Calculated properties

Task: estimate the DFT-PBE result for orthorhombic Zr2PbBaO6 (Pmm2, no. 25) (uniaxially strained by -3.6% along [100]).
Answer: first-shell O bond distance (max.) 2.354 Å and average transverse strain 1.325 %

Q: What does SevenNet-0 (machine-learned potential) give for CdZn9 (Amm2) (-1.5% biaxial strain in the (001) plane) (remark: doubtful: it relaxed to a cell whose proportions differ from the given one's by over 8%)?
A: The strain energy per atom is 1.024 meV/atom and the average in-plane stress (tensile positive) is -0.705 GPa.